cubic ordered Rb0.75Li0.25I [Pm-3m, cubic]; rev-vdW-DF2 (remark: doubtful: the cell and its end members may not have kept one structure); mixing energy relative to RbI and LiI in the Fm-3m structure: 91.13 meV per atom
RbLiI2 [P4/mmm]; DFT (LDA) (remark: doubtful: it includes the strain energy of another functional's geometry); mixing energy relative to RbI and LiI in the Fm-3m structure: 160.8 meV per atom